compound  case  method  remark  isotropic HFCC of magnesium-25 [MHz]  anisotropic ²⁵Mg hyperfine coupling constant b (A∥ = a + 2b) [MHz]
rocksalt MgO  (Na_Mg + Ga_Mg) complex, charge -1, spin 1/2, about C2v symmetry, nucleus: Mg with 6 O at 2.07 to 2.14 Å, 4.15 Å from the atom with the most spin, mean of 2 alike  r2SCAN on HSE06 geometries  this charge is never the stable one; the isotropic part lacks core polarization  -6.93  -0.32